DFT results

monoclinic Cu2HfO4 (P2_1/c) by DFT-r2SCAN -> density 7.87 g/cm³, energy above competing phases 58 meV/atom, cohesive energy 5.66 eV/atom
Ag3Sn5Bi2 (P3m1) by r2SCAN+rVV10 -> density 7.63 g/cm³, energy above competing phases 25 meV/atom, cohesive energy 3.17 eV/atom, states at Fermi level 0.16 per eV per atom